Computed values

We ran DFT (r2SCAN) on trigonal GdAg₂InO₄ (space group P3̄m1) and found that its electrons per atom (filled shells, In 5s) is 0.6, its band centre from the valence band top (filled shells, In 5s) is -5.30 eV, its electrons per atom (filled shells, In 5p) is 0.7, its band centre from the valence band top (filled shells, In 5p) is -3.51 eV, its electrons per atom (filled shells, O 2p) is 4.9 and its band centre from the valence band top (filled shells, O 2p) is -2.75 eV.